First-principles data

compound & method & remark & thermodynamic energy threshold E_thr at 0 K [eV] \\
\hline
neutral loss of OAc on electron ionization of gaseous Ir(OAc)₂ (products: Ir(OAc)⁺ + OAc + 2 e⁻) & PBE0-D3(BJ)//ωB97X-D3(BJ) & not checked against measurements & 12.54 \\